We ran PBE0-D3(BJ)/SMD//B3LYP-D4 with no outer waters on [Hg(C2H3O2)(H2O)3]⁺(aq) + C2H3O2⁻(aq) ⇌ [Hg(C2H3O2)2(H2O)2](aq) + H2O (ligand, in any protonation state: acetate) (remark: the same calculation in ωB97M-V/SMD missed its lab check; the method's mean absolute error on like measurements is 10.0 log units) and found that its log10 of the stability constant at 25 °C is 11.8.
When the aqueous equilibrium [Au(C2H3N3)(H2O)]⁺ + C2H3N3 ⇌ [Au(C2H3N3)2]⁺ + H2O (ligand, in any protonation state: 1,2,4-triazole) is calculated with ωB97M-V/SMD//B3LYP-D4 with 12 explicit outer waters (remark: this method missed its lab check; the method's mean absolute error on like measurements is 2.5 log units), the log10 of the stability constant at 25 °C is 6.9 and the standard Gibbs free energy of reaction at 25 °C is -39.4 kJ/mol.